HSE06 hybrid DFT run on Li2IrSb (F-43m) finished: density of states within about 0.2 eV of the Fermi level = 0.364 states/eV per atom, mean Fermi velocity = 8.646 10⁵ m/s
optB88-vdW run on W₂Al (I4/mcm, tetragonal) finished: density of states within about 0.2 eV of the Fermi level = 0.629 states/eV per atom, shear modulus (Hill average) = 100.2 GPa, Young's modulus (Hill average) = 261.9 GPa, elastic constant C11 = 334.0 GPa, elastic constant C12 = 205.6 GPa, elastic constant C13 = 145.9 GPa
vdW-DF-C09 run on C15 LaCo2 (Fd-3m) finished: density of states within about 0.2 eV of the Fermi level = 1.385 states/eV per atom, spin polarisation near the Fermi level = -19.47 %, largest spin moment on one atom = 0.106 μB
r²SCAN+D3(BJ)+SOC run on ZrNbSb (I4/mmm, tetragonal), (100) biaxial strain, ε = +2% finished: density of states within about 0.2 eV of the Fermi level = 0.562 states/eV per atom, energy relative to the unstrained cell = 6.980 meV/atom, mean in-plane stress, positive in tension = 2.555 GPa
DFT (PBEsol) run on Fe2GaV (Fm-3m), -0.75% biaxial strain in the (001) plane finished: density of states within about 0.2 eV of the Fermi level = 0.149 states/eV per atom, energy relative to the unstrained cell = 1.763 meV/atom, mean in-plane stress, positive in tension = -3.365 GPa
DFT (PBEsol) run on TiAl₂Si (I4/mmm, tetragonal) finished: density of states within about 0.2 eV of the Fermi level = 0.460 states/eV per atom, mean Fermi velocity = 3.750 10⁵ m/s, shear modulus (Hill average) = 90.26 GPa, Young's modulus (Hill average) = 217.7 GPa, elastic constant C11 = 229.0 GPa, elastic constant C12 = 110.7 GPa
rSCAN run on TiW (P4/nmm, tetragonal) finished: density of states within about 0.2 eV of the Fermi level = 1.348 states/eV per atom, mean Fermi velocity = 3.307 10⁵ m/s
DFT-LDA run on Y₂SiSe (R3̄m, rhombohedral), constrained to the Sc₂SiSe lattice finished: density of states within about 0.2 eV of the Fermi level = 0.265 states/eV per atom, mean Fermi velocity = 4.907 10⁵ m/s
r²SCAN+D3(BJ) run on B8 BeTe finished: density of states within about 0.2 eV of the Fermi level = 0.145 states/eV per atom, energy relative to the zinc blende structure = 542.9 meV/atom
DFT (PBEsol) run on HfCuNi (I4mm, tetragonal), constrained to the HfPdNi lattice finished: density of states within about 0.2 eV of the Fermi level = 0.417 states/eV per atom, mean Fermi velocity = 4.717 10⁵ m/s, Drude plasma energy (mean over directions) = 4.302 eV, Drude plasma energy (in the basal plane) = 4.532 eV, Drude plasma energy (along c) = 3.802 eV, resistivity times mean free path, ρλ (mean over directions) = 13.75 10⁻¹⁶ Ω m²
r²SCAN+rVV10 run on ordered SnCdSe₀.₅Te₁.₅ (R3m, rhombohedral), constrained to the Sn₂Ge₂SeTe₃ lattice finished: density of states within about 0.2 eV of the Fermi level = 0.194 states/eV per atom
HSE06 hybrid DFT run on In₃S₂ (R3̄m, rhombohedral) finished: density of states within about 0.2 eV of the Fermi level = 0.129 states/eV per atom
HSE06 hybrid DFT run on Au₂SnSb (R3m, rhombohedral) finished: density of states within about 0.2 eV of the Fermi level = 0.427 states/eV per atom, mean Fermi velocity = 9.989 10⁵ m/s
DFT (PBEsol) run on Co₂FeGa (P4/mmm, tetragonal), constrained to the Co₂FeAl lattice finished: density of states within about 0.2 eV of the Fermi level = 0.448 states/eV per atom, mean Fermi velocity = 3.711 10⁵ m/s, spin polarisation near the Fermi level = 16.24 %, largest spin moment on one atom = 2.752 μB
LDA (VWN) run on Sc₂O (P6₃mc, hexagonal) finished: density of states within about 0.2 eV of the Fermi level = 0.900 states/eV per atom
LDA+SOC run on TiNiIrSn (I-4m2) (remark: doubtful: the average over energy may be far from the value at the Fermi level itself, and can even change the other way) finished: density of states within about 0.2 eV of the Fermi level = 0.902 states/eV per atom
r2SCAN meta-GGA run on Nb3Au (Pm-3n) finished: density of states within about 0.2 eV of the Fermi level = 1.432 states/eV per atom, shear modulus (Hill average) = 66.10 GPa, Young's modulus (Hill average) = 178.1 GPa, elastic constant C11 = 355.4 GPa, elastic constant C12 = 113.6 GPa, elastic constant C44 = 43.06 GPa
DFT-LDA run on Ni2PdSn (P63/mmc) finished: density of states within about 0.2 eV of the Fermi level = 0.626 states/eV per atom
GAM run on PbZnSn₂Sb₄ (I4̄, tetragonal), under 4.5 GPa pressure finished: density of states within about 0.2 eV of the Fermi level = 0.482 states/eV per atom
DFT-LDA run on InGa₃NAs₃ (Pm, monoclinic), (010) biaxial strain, ε = +3% finished: density of states within about 0.2 eV of the Fermi level = 0.091 states/eV per atom, energy relative to the unstrained cell = 18.84 meV/atom, mean in-plane stress, positive in tension = 4.725 GPa
DFT-LDA run on L12 TiNi₃ (Pm3̄m, cubic) finished: density of states within about 0.2 eV of the Fermi level = 0.513 states/eV per atom, mean Fermi velocity = 1.875 10⁵ m/s
WC run on VNb (P4/nmm) finished: density of states within about 0.2 eV of the Fermi level = 1.553 states/eV per atom, mean Fermi velocity = 3.821 10⁵ m/s
r2SCAN meta-GGA run on SmIrPt (Imma), on the lattice of LaIrPt (remark: doubtful: the cell isn't fully relaxed) finished: density of states within about 0.2 eV of the Fermi level = 1.716 states/eV per atom, spin polarisation near the Fermi level = 77.26 %, largest spin moment on one atom = 5.565 μB
rVV10 run on Mg₂Y₂Au₂AgZn (P4̄m2, tetragonal), constrained to the Mg₂Sc₂Au₂AgZn lattice finished: density of states within about 0.2 eV of the Fermi level = 0.569 states/eV per atom